crystal  symmetry  case  theory  remark  result
In segregated to the coincidence interface between Mo(001) and TiN(001)  -  interfacial solute density of one atom per 0.79 nm², 8:9 surface cells in coincidence at 45°, TiN side strained by -0.7% and -0.7%  DFT-r2SCAN  not checked against measurements; an idealized interface, with no sites tried inside the TiN  segregation energy from a substitutional site in bulk Mo (negative if bound) (most stable site) -1.37 eV
clean AlN (11-20)  -  reaction SiH4(g) → SiH3* + H* (dissociative adsorption; SiH3 goes to the N atom and H to the Al atom) at two bonded surface atoms (bare Al and bare N), periodic surface cell, 1.07 nm²  r²SCAN+rVV10  -  Si-N distance at the transition state (a bond that the reaction forms) 1.90 Å; H-Al distance at the transition state (a bond that the reaction forms) 2.92 Å; Si-H distance at the transition state (a bond that the reaction breaks) 1.51 Å; lower bound on the transition state's imaginary frequency 269 cm-1
B-substituted SiGe (F-43m, Si-site dopant fraction 6.25%, dopant concentration 1.5×10²¹ cm⁻³)  -  atomically ordered alloy, neutral dopants on a regular lattice, r2SCAN cell of the dopant-free crystal, SOC off  DFT-r2SCAN  not checked against measurements  Fermi level below the valence band edge (undoped host with as many holes in jellium) 0.448 eV
amorphous SiO2 with 4.1 OH/nm²  -  tetrakis(tert-butoxo)hafnium adsorbed on a full inhibitor layer of bis(dimethylamino)dimethylsilane (bound by SiMe2(NMe2)2 + H* → SiC4H12N* + C2H7N; 2.1 per nm²), 1.45 nm² surface unit cell, gas-phase pressure of 10 Pa  transition-state theory on HSE06-D3(BJ)//r²SCAN+rVV10  not checked against measurements; crowded by its periodic images; one patch of a glass that a learned potential made; the slab has a lower form; with estimated vibrations  log10 of the equilibrium fractional coverage by the intact molecule, ignoring reactions (250 °C) -8.3
P21/c phase of ZrO2  -  coherent with the (011) plane of the polar phase at -3% biaxial strain, in its own most stable orientation  r²SCAN+rVV10  not checked against measurements  shortest edge of the pseudocubic cell 5.113 Å; middle edge of the pseudocubic cell 5.175 Å; longest edge of the pseudocubic cell 5.403 Å
bare (010) β-Ga2O3  -  surface O atom (bonded to 2 Ga; level with the surface's top heavy atom; one of 8 alike)  r²SCAN+rVV10  the surface is metastable, as it has a lower form  shortest bond length O-Ga 1.77 Å; longest bond length O-Ga 1.81 Å
Al(CH3)2* + RuF5* → Al(CH3)2F* + RuF4* on RuAl(100) (Al termination)  -  -  rev-vdW-DF2  this method puts whole depositions too far uphill  reaction energy (each species adsorbed separately) -2.63 eV
reaction Ru(cymene)* + O* → Ru(cyclo[C(C(CH3)2)CHCHC(CH3)CHCH])* + OH* on Ru(10-11)  -  cymene: p-cymene  r²SCAN+rVV10//rev-vdW-DF2  the same calculation in rev-vdW-DF2 missed its lab check; the barrier may be too low, as DFT didn't follow the whole path  activation barrier from the separately adsorbed reactants 1.56 eV
electron-attachment-induced NH3 loss from gas-phase GeH2(NH3) giving GeH2⁻  -  -  r²SCAN-D4//ωB97X-D3(BJ)  not checked against measurements  thermochemical threshold energy at 0 K -0.27 eV
a shorted capacitor of polar (Pca21) Hf0.5Zr0.5O2 (111) between Ru(0001) electrodes  -  6 cation planes thick, ordered alloy, hcp Ru strained to fit the film, abrupt single-domain model, polarization counted from cubic fluorite, polarized from bottom to top, with one O vacancy just above cation plane 5 from the bottom (by its place in the cubic fluorite), on a site that is threefold in the bulk, one per 45 Å², neutral cell, planes counted from the interface that the polarization points away from  r²SCAN+rVV10  not checked against measurements  out-of-plane polar cation-anion offset in cation plane 1 0.12 Å; out-of-plane polar cation-anion offset in cation plane 2 0.15 Å; out-of-plane polar cation-anion offset in cation plane 3 0.14 Å; out-of-plane polar cation-anion offset in cation plane 4 0.13 Å; out-of-plane polar cation-anion offset in cation plane 5 0.13 Å; out-of-plane polar cation-anion offset in cation plane 6 0.44 Å
the aqueous conversion of [La(H2O)9]³⁺ (tricapped trigonal prismatic, singlet) to [La(H2O)10]³⁺ (bicapped square antiprismatic, singlet)  -  balanced by liquid water  r²SCAN-D4/SMD//B3LYP-D4 with no outer waters  not checked against measurements  standard Gibbs energy change at 25 °C 25.0 kJ/mol
aqueous Si-O scission with NH3 as the etching species (SiF3-OSiH3 cluster for SiO2)  -  plus 3 explicit H2O, etchant conc. 1 M, proceeding associatively  PBE0-D3(BJ)/SMD//B3LYP-D4  this method missed its lab check; no saddle was found, so a constrained structure stands in for it  Gibbs energy of the first transition state relative to the separated reactants (Si-O forms, 25 °C) 36.1 kJ/mol
bare (110) face of tungsten  -  reaction EtOH → C2H5O* + H* (by C-H scission; EtOH = ethanol), 1.13 nm² surface unit cell, gas-phase pressure of 10 Pa  transition-state theory on optB88-vdW//r²SCAN+rVV10  r2SCAN+rVV10 missed its lab check on sticking probabilities; assumes that the H is carried off; with estimated vibrations  log10 of the net rate per site in s⁻¹, ignoring competing reactions (150 °C) 4.0; log10 of the net rate per site in s⁻¹, ignoring competing reactions (250 °C) 3.4; log10 of the net rate per site in s⁻¹, ignoring competing reactions (350 °C) 3.0; log10 of the net rate per site in s⁻¹, ignoring competing reactions (450 °C) 2.7
wurtzite GaN with B on 4.17% of the cation sites  -  (0001) film at -2% biaxial strain, one quasi-random Ga46B2N48 cell  DFT (LDA)  the same calculation in r2SCAN+rVV10 missed its lab check  optical permittivity perpendicular to c 5.49; optical permittivity along c 5.85
4H-SiC  P63mc  fluorine–nitrogen complex (F(C)–N(i)), 4H polytype, charge +1, spin 1/2, on the hexagonal site of C, about Cs symmetry, nucleus: Si with 3 C at 1.85 to 1.89 Å and 1 N at 1.86 Å, 1.86 Å from the atom with the most spin, mean of 2 alike  DFT-HSE06  a lower, rearranged state exists; the isotropic part lacks core polarization  isotropic ²⁹Si hyperfine coupling a 3.01 MHz; axial ²⁹Si hyperfine coupling b (A∥ = a + 2b) -0.66 MHz
Si-doped antipolar orthorhombic Pbca HfO2 with 9.38% of the cation sites occupied by Si  -  stress-free, Hf29Si3O64 SQS supercell, one configuration  HSE06 on r²SCAN+rVV10 geometries  not checked against measurements; the polar phase is strongly distorted  highest filled level relative to the polar Pca21 phase's (aligned at the anions) 0.23 eV; lowest empty level relative to the polar Pca21 phase's (aligned at the anions) -0.40 eV